optB88-vdW on rev-vdW-DF2 geometries predicts that an ordered monolayer of the carboxylic acid C13H10O2 (R-COOH → RCOO* + ½ H2, R = biphenyl-4-yl) on Cu(111) (clean surface) (3.64 molecules per nm², 1 per cell) (remark: this kind of calculation missed its lab check; such changes were mostly too negative; noisy by about 0.05 eV) has a WF shift vs. uncoated substrate of -1.17 eV.
BEEF-vdW on rev-vdW-DF2 geometries predicts that an ordered monolayer of the thiol C12H26S (R-SH → RS* + ½ H2, R = dodecyl) on adsorbate-free TiN(100) (4.48 molecules per nm², 2 per cell) (remark: this kind of calculation missed its lab check; such changes were mostly too negative) has a WF shift vs. uncoated substrate of 1.02 eV.
BEEF-vdW on rev-vdW-DF2 geometries predicts that an ordered monolayer of the carboxylic acid C11H5F17O2 (R-COOH → RCOO* + H*, R = 1H,1H,2H,2H-perfluorodecyl, H* on a surface anion) on pristine m-HfO2(001) (1.9 molecules per nm², 1 per cell) (remark: this kind of calculation missed its lab check; such changes were mostly too negative; includes a rearrangement of the surface) has a surface-dipole contribution to the work function change on coating (vacuum-level step, no band bending) of -0.19 eV.
BEEF-vdW on rev-vdW-DF2 geometries gives an ordered monolayer of the amine C6H7N (R-NH2 → RNH2*, R = phenyl) on bare (0001) surface of α-Al2O3 (3.41 molecules per nm², 2 per cell) (remark: this kind of calculation missed its lab check; such changes were mostly too negative) a surface-dipole contribution to the work function change on coating (vacuum-level step, no band bending) of -1.85 eV.
rev-vdW-DF2 predicts that an ordered monolayer of the sulfonic acid C8H18O3S (R-SO3H → RSO3* + ½ H2, R = octyl) on Mo(110) (clean surface) (4.77 molecules per nm², 1 per cell) (remark: this kind of calculation missed its lab check; such changes were mostly too negative) has a WF shift vs. uncoated substrate of -3.09 eV.
rev-vdW-DF2 predicts that an ordered monolayer of the thiol C8H18S (R-SH → RS* + ½ H2, R = octyl) on Ta(110) (clean surface) (4.35 molecules per nm², 1 per cell) (remark: this kind of calculation missed its lab check; such changes were mostly too negative) has a WF shift vs. uncoated substrate of -2.42 eV.
rev-vdW-DF2 gives an ordered monolayer of the sulfonic acid C6H6O3S (R-SO3H → RSO3* + H*, R = phenyl, H* on a surface anion) on pristine m-WO3(001) (3.69 molecules per nm², 2 per cell) (remark: this kind of calculation missed its lab check; such changes were mostly too negative; protons moved, so the layer isn't quite the equation's product) a surface-dipole contribution to the work function change on coating (vacuum-level step, no band bending) of -2.59 eV.
BEEF-vdW on rev-vdW-DF2 geometries predicts that an ordered monolayer of the alkyne C20H38 (R-C≡CH → RCC* + ½ H2, R = octadecyl) on bare Au(111) (3.92 molecules per nm², 2 per cell) (remark: this kind of calculation missed its lab check; such changes were mostly too negative; without the herringbone reconstruction) has a WF shift vs. uncoated substrate of -1.76 eV.